DFT results

transition-state theory on RPBE//r²SCAN+rVV10 gives the etch step (*O)3Si(OH) + HF(g) + HF(g) → (*O)3SiF + HF(g) + H2O(g) (HF replacing OH, with a second HF as the proton's relay) on amorphous SiO2 surface with 1.4 free OH/nm² (reacting Si initially has O nearest neighbors at 1.62, 1.64, 1.64 and 1.66 Å and loses its bond to the one at 1.62 Å, 1.45 nm² cell) (remark: r2SCAN+rVV10 missed its lab check on barriers; one patch of a glass that a learned potential made; one site of one small amorphous model; other bonds change too; the surface is metastable, as it has a lower form) a log10 of the rate constant of crossing the barrier in s⁻¹ (from the adsorbed state, 25 °C) of -2.3 and a log10 of the rate constant of crossing the barrier in s⁻¹ (from the adsorbed state, 250 °C) of 3.5.
transition-state theory on RPBE//r²SCAN+rVV10 predicts that the reaction BCl* → B* + Cl* (decomposition of an adsorbed fragment; the group's Cl moves to a surface Si atom that is two bonds from its site) bridging the two atoms of one dimer (Si and Si) on Si(001)-(2×1) with no spectator adsorbates around the reaction site (A = 2.36 nm² per surface cell) (remark: r2SCAN+rVV10 missed its lab check on barriers) has a log10 of the rate constant of crossing the barrier in s⁻¹ (400 °C) of 3.2, a log10 of the rate constant of crossing the barrier in s⁻¹ (600 °C) of 5.3, a log10 of the rate constant of crossing the barrier in s⁻¹ (800 °C) of 6.6 and a log10 of the rate constant of crossing the barrier in s⁻¹ (1000 °C) of 7.5.
transition-state theory on HSE06-D3(BJ)//r²SCAN+rVV10 gives the reaction AsH3(g) → AsH2* + H* (dissociative adsorption; AsH2 goes to the Ge atom and H to the Si atom) at the two atoms of one dimer (bare Si and bare Ge) on clean Si0.5Ge0.5(001)-(2×1), coherently strained to the Si lattice constant (−2.0%) (A = 2.36 nm² per surface cell) (remark: r2SCAN+rVV10 missed its lab check on barriers; a higher saddle may lie on the way; one random arrangement of the alloy; the adsorbed state is at another site) a log10 of the rate constant of crossing the barrier in s⁻¹ (from the adsorbed state, 400 °C) of 4.3, a log10 of the rate constant of crossing the barrier in s⁻¹ (from the adsorbed state, 600 °C) of 6.3, a log10 of the rate constant of crossing the barrier in s⁻¹ (from the adsorbed state, 800 °C) of 7.6 and a log10 of the rate constant of crossing the barrier in s⁻¹ (from the adsorbed state, 1000 °C) of 8.6.
transition-state theory on rev-vdW-DF2//r²SCAN+rVV10 predicts that the reaction PH3(g) → PH2* + H* (dissociative adsorption) at two neighbouring atoms of a step's edge (bare Si and bare Si) on stepped 4H-SiC(000-1) surface with bilayer steps, H-terminated except at the reaction site (A = 2.62 nm² per surface cell) (remark: r2SCAN+rVV10 missed its lab check on barriers; a barrierless path may exist; a spin crossing wasn't calculated) has a log10 of the rate constant of crossing the barrier in s⁻¹ (from the adsorbed state, 1100 °C) of 12.4, a log10 of the rate constant of crossing the barrier in s⁻¹ (from the adsorbed state, 1350 °C) of 12.5 and a log10 of the rate constant of crossing the barrier in s⁻¹ (from the adsorbed state, 1600 °C) of 12.6.
transition-state theory on r²SCAN+rVV10 gives the etch step *ReF3 + *F → ReF4(g) (the Re is an adatom, and takes F from the terrace) on Re(0001) with a terrace F density of 3.8 per nm² (surface area of 1.05 nm² per cell) (remark: not checked against measurements; a structure isn't fully relaxed; the path was followed in a higher electronic state; the products lie above the transition state) a log10 of the rate constant of crossing the barrier in s⁻¹ (from an intermediate, 25 °C) of -0.4, a log10 of the rate constant of crossing the barrier in s⁻¹ (from an intermediate, 250 °C) of 5.4 and a log10 of the rate constant of crossing the barrier in s⁻¹ (from an intermediate, 600 °C) of 8.5.
transition-state theory on HSE06-D3(BJ)//r²SCAN+rVV10 predicts that the reaction H* + H* → H2(g) (recombinative desorption) at neighbouring atoms of two dimers in one row (Si-H and Si-H) on H-passivated Si(001) (2×1) in which the first atom's dimer partner is one As atom (hydrogen-free arsenic atom, 2.36 nm² lateral cell) (remark: r2SCAN+rVV10 missed its lab check on barriers) has a log10 of the rate constant of crossing the barrier in s⁻¹ (400 °C) of -3.0, a log10 of the rate constant of crossing the barrier in s⁻¹ (600 °C) of 1.0, a log10 of the rate constant of crossing the barrier in s⁻¹ (800 °C) of 3.5 and a log10 of the rate constant of crossing the barrier in s⁻¹ (1000 °C) of 5.2.
transition-state theory on RPBE//r²SCAN+rVV10 predicts that the etch step *NbCl + *Cl → NbCl2(g) (the Nb is an adatom, and takes Cl from the terrace) on Nb(110) with 0.8 Cl per nm² on its terrace (1.23 nm² cell) (remark: not checked against measurements; its electronic state is in doubt; the products lie above the transition state) has a log10 of the rate constant of crossing the barrier in s⁻¹ (25 °C) of 6.4, a log10 of the rate constant of crossing the barrier in s⁻¹ (250 °C) of 9.1 and a log10 of the rate constant of crossing the barrier in s⁻¹ (600 °C) of 10.6.
transition-state theory on r²SCAN+rVV10 predicts that the reaction Te (adatom) + Si (top layer) → Te (top layer) + Si (adatom) (an adatom's exchange into the top layer) on clean silicon (001) 2×1 surface under an equibiaxial in-plane strain of +3.0% (A = 2.51 nm² per surface cell) (remark: not checked against measurements; a bare dimer is flat rather than buckled in some state; its electronic state is in doubt; on this stretched face a flat dimer may be lower) has a log10 of the rate constant of crossing the barrier in s⁻¹ (from the start of the path, 400 °C) of -1.2, a log10 of the rate constant of crossing the barrier in s⁻¹ (from the start of the path, 600 °C) of 2.1, a log10 of the rate constant of crossing the barrier in s⁻¹ (from the start of the path, 800 °C) of 4.1 and a log10 of the rate constant of crossing the barrier in s⁻¹ (from the start of the path, 1000 °C) of 5.5.
transition-state theory on r²SCAN+rVV10 predicts that the reaction N-H* + SiMe2(NMe2)2 → N-SiMe(NMe2)2* + CH4 (first ligand exchange) on β-Si3N4(0001) with 6.0 surface NH2 and 6.0 surface NH species per square nanometre (A = 1.50 nm² per surface cell) (remark: this method missed its lab check on barriers) has a log10 of the rate constant of crossing the barrier in s⁻¹ (from the adsorbed state, 100 °C) of -22.9, a log10 of the rate constant of crossing the barrier in s⁻¹ (from the adsorbed state, 200 °C) of -15.5, a log10 of the rate constant of crossing the barrier in s⁻¹ (from the adsorbed state, 300 °C) of -10.8 and a log10 of the rate constant of crossing the barrier in s⁻¹ (from the adsorbed state, 400 °C) of -7.4.
transition-state theory on HSE06-D3(BJ)//r²SCAN+rVV10 predicts that the ligand transfer O* + NbF5 → O-NbF4* + F*, which hands F to a top Al atom (originally bonded to 3 O) on clean surface of amorphous Al2O3 (surface area of 1.11 nm² per cell) (remark: not checked against measurements; a higher saddle may lie on the way; a ligand has nearly transferred in the adsorbed state; one patch of a glass that a learned potential made; other bonds change too) has a log10 of the rate constant of crossing the barrier in s⁻¹ (from the adsorbed state, 150 °C) of 9.1, a log10 of the rate constant of crossing the barrier in s⁻¹ (from the adsorbed state, 250 °C) of 10.0 and a log10 of the rate constant of crossing the barrier in s⁻¹ (from the adsorbed state, 350 °C) of 10.6.
transition-state theory on ωB97M-V//r²SCAN+rVV10 predicts that the reaction AsH2C(CH3)3(g) → AsHC(CH3)3* + H* (dissociative adsorption; AsHC(CH3)3 goes to the In atom and H to the P atom) at the two atoms of one dimer (bare In and bare P) on bare InP (001) slab with a mixed-dimer 2×4 reconstruction (A = 2.77 nm² per surface cell) (remark: r2SCAN+rVV10 missed its lab check on barriers) has a log10 of the rate constant of crossing the barrier in s⁻¹ (from the adsorbed state, 400 °C) of 3.1, a log10 of the rate constant of crossing the barrier in s⁻¹ (from the adsorbed state, 550 °C) of 4.8 and a log10 of the rate constant of crossing the barrier in s⁻¹ (from the adsorbed state, 700 °C) of 6.1.
transition-state theory on HSE06-D3(BJ)//r²SCAN+rVV10 predicts that the reaction H* + H* → H2(g) (recombinative desorption) at two neighbouring top atoms (N-H and N-H) on AlN(000-1) with adsorbed H (H-covered to 0.75 monolayer, 1.00 nm² periodic surface cell) (remark: r2SCAN+rVV10 missed its lab check on barriers; a spin crossing wasn't calculated; its electronic state is in doubt; the path was followed in a higher electronic state) has a log10 of the rate constant of crossing the barrier in s⁻¹ (1100 °C) of -5.5, a log10 of the rate constant of crossing the barrier in s⁻¹ (1350 °C) of -2.3 and a log10 of the rate constant of crossing the barrier in s⁻¹ (1600 °C) of 0.0.